Calculated properties

* Cs2Zn3N2S [P6/mmm]: revPBE orientationally averaged effective hole mass (harmonic average) 1.165 m₀
* hexagonal InGaO3 [P63/mmc]: PBEsol orientationally averaged effective hole mass (harmonic average) 1.553 m₀
* Al2AsP [R3m, #160]: PBE orientationally averaged effective hole mass (harmonic average) 0.277 m₀, VRH shear modulus G 43.33 GPa, Young's modulus (Voigt–Reuss–Hill average) 108.9 GPa, elastic stiffness coefficient c11 140.3 GPa, elastic stiffness coefficient c12 46.05 GPa
* C5Si4Ti [R3m, #160], at 2 gigapascals: GFN1-xTB (tight binding) orientationally averaged effective hole mass (harmonic average) 1.180 m₀
* AlAsInP [Pmm2, #25]: PBEsol orientationally averaged effective hole mass (harmonic average) 0.180 m₀
* YScAl2N4 [P2/m]: r2SCAN orientationally averaged effective hole mass (harmonic average) 0.482 m₀
* O5Ta2 [Cmmm, #65], under uniaxial strain of +1.5% in the [100] direction: PBEsol orientationally averaged effective hole mass (harmonic average) 2.181 m₀, strain energy per atom 2.398 meV per atom, σ_uniaxial (tensile > 0) 3.932 GPa
* anatase (O2Ti), (110) biaxial strain, ε = -1%: LDA (VWN) (remark: doubtful) orientationally averaged effective hole mass (harmonic average) 1.378 m₀ [expt.: unstrained O2Ti (anatase, I41/amd): hole mass 0.8 m_e (298 K)]
* GeSi3 [P3m1, #156], (0001) biaxial strain, ε = +3%: PBEsol (remark: doubtful: the gap is so narrow that the bands may be inverted) orientationally averaged effective hole mass (harmonic average) 0.164 m₀
* Mg3CdSnSiO8 [R3m]: PBE (remark: doubtful) orientationally averaged effective hole mass (harmonic average) 1.724 m₀
* S7SeW4 [Pm, #6], under uniaxial strain of -1% in the [010] direction: rev-vdW-DF2 orientationally averaged effective hole mass (harmonic average) 0.662 m₀
* C-type O3Sc2: PBEsol (remark: doubtful) orientationally averaged effective hole mass (harmonic average) 1.613 m₀
* MgO2Pb [Amm2, #38], (010) plane strained biaxially by -1.5%, remaining dimensions unchanged: PBE orientationally averaged effective hole mass (harmonic average) 0.627 m₀
* O4TaY [C2/m, #12]: PBEsol (remark: doubtful) orientationally averaged effective hole mass (harmonic average) 7.779 m₀
* BiO6Sr2Ta [Pmm2, #25]: PBEsol (remark: doubtful) orientationally averaged effective hole mass (harmonic average) 1.107 m₀
* HgS2Zn [P3m1, #156]: PBE+U orientationally averaged effective hole mass (harmonic average) 0.166 m₀
* Ga2InO6Y [Cm, #8], under uniaxial strain of -2.4% in the [100] direction: PBE (remark: doubtful) orientationally averaged effective hole mass (harmonic average) 2.721 m₀
* Cu2O2Pb [C2/c, #15]: mBJ (remark: doubtful) orientationally averaged effective hole mass (harmonic average) 2.236 m₀
* cubic double perovskite Ba2BiO6Sb, (001) biaxial strain, ε = +2.4%: PBEsol+D3 orientationally averaged effective hole mass (harmonic average) 0.661 m₀, strain energy per atom 16.33 meV per atom, average in-plane normal stress (+ tensile, − compressive) 6.488 GPa
* AgCl6Cs2In double perovskite [Fm-3m, #225], (001) biaxial strain, ε = +3%: PBE (remark: doubtful) orientationally averaged effective hole mass (harmonic average) 1.196 m₀
* Au3S2Tl [C2/m, #12]: PBE (remark: doubtful) orientationally averaged effective hole mass (harmonic average) 0.844 m₀
* BaO3Zr [I4/m, #87]: LDA+U orientationally averaged effective hole mass (harmonic average) 2.165 m₀
* zinc-blende CdS [F-43m, #216], (110) biaxial strain, ε = +0.75%: GLLB-SC orientationally averaged effective hole mass (harmonic average) 0.382 m₀ [expt.: unstrained CdS (wurtzite, zincblende): hole mass 0.8 m_e (300 K)]
* AlLa2O6Sc [P4/mmm, #123]: r2SCAN orientationally averaged effective hole mass (harmonic average) 0.775 m₀
* Pb2SSe [C2/m, #12]: LDA (remark: doubtful: the gap is so narrow that the bands may be inverted) orientationally averaged effective hole mass (harmonic average) 0.109 m₀
* AgBiNb2O6 [Pmm2, #25]: PBE (remark: doubtful: the gap is so narrow that the bands may be inverted) orientationally averaged effective hole mass (harmonic average) 0.782 m₀
* tetragonal O2Zr: r2SCAN (remark: doubtful) orientationally averaged effective hole mass (harmonic average) 1.493 m₀
* AlAsB2Sb2 [P3m1, #156]: PBE+D3(BJ) orientationally averaged effective hole mass (harmonic average) 0.234 m₀
* Pb2Se5Sn8Te5 [Cm, #8]: r2SCAN (remark: doubtful: the gap is so narrow that the bands may be inverted) orientationally averaged effective hole mass (harmonic average) 0.197 m₀
* O8SiZr3 [Immm, #71]: r2SCAN orientationally averaged effective hole mass (harmonic average) 1.722 m₀
* BaO6SnSrTi [Pmmm, #47]: LDA orientationally averaged effective hole mass (harmonic average) 1.049 m₀
* GeSe2Sn, sheet, +1% equibiaxial in-plane strain: PBE orientationally averaged effective hole mass (harmonic average) 0.163 m₀